Cu(111) (clean) vs. a-HfO2 (6.7 OH nm⁻²), initial uptake of HfI4 after the inhibitor (dimethylamino)trimethylsilane (100 Pa; a layer with a one-molecule gap in each cell wherever it stays), P_prec = 10 Pa | transition-state theory on rev-vdW-DF2//r2SCAN+rVV10 (no better than guessing on published processes) (remark: this method missed its lab check on sticking probabilities; first steps on ideal surfaces, not a film's selectivity; one patch of a glass that a learned potential made; this approach missed its lab check on selectivity; uptake on Cu(111) may be too high; uptake on HfO2 is rough) | log10(R_Cu(111)/R_HfO2) for uptake at 150 °C: 3.1 | log10(R_Cu(111)/R_HfO2) for uptake at 250 °C: 3.6